DFT results

With r²SCAN, we obtain for SnBrF [P212121] an electronic permittivity by r2SCAN of 4.02. Calculations on tetragonal Tc2CuIn8 [P4/mmm, tetragonal] with GGA-PBEsol yield a bulk modulus of 91 GPa. With Boltzmann equation in the hybrid HSE06, we obtain for rhombohedral Y3ScO6 [R-3, rhombohedral] a share of the lattice thermal conductivity that is tunnelling between modes at 300 K by the Boltzmann equation in HSE06 of 4.13 %, a ratio of the best direction's lattice thermal conductivity to the worst's at 300 K by the Boltzmann equation in HSE06 of 1.10, a lattice thermal conductivity in its worst direction at 300 K by the Boltzmann equation in HSE06 of 11.40 W/(m K), a mean width of the phonons, as a share of their frequency, in HSE06 at 300 K of 1.5 % and a mean lattice thermal conductivity at 300 K by the Boltzmann equation in HSE06 of 12.20 W/(m K). Calculations on the M-LiTa3O8(22-1) surface with r²SCAN yield a surface energy of 1.02 J/m². Calculations on orthorhombic In16O17 [Amm2, orthorhombic] with r²SCAN yield a bulk modulus of 93 GPa. Calculations on tetragonal Rb2Zn2As2Br [I4/mmm, tetragonal] with phonons alone in PBEsol, at 300 K yield a mean free path of electrons at 300 K of 10.3 nm. Calculations on hexagonal Li4B3C5 [P63/mmc, hexagonal] with r²SCAN yield a resistivity at 300 K of 9.4 μΩ cm. Calculations on K2PbUO6 [Fm-3m] (temperature: 300) with derived from AMSET without the carriers' screening of phonons (r2SCAN's bands fitted to HSE06's, with spin-orbit coupling), and from the phonons' Boltzmann equation (r2SCAN) yield a peak figure of merit with electrons at 900 K for the lattice scaled from 300 K of 0.15.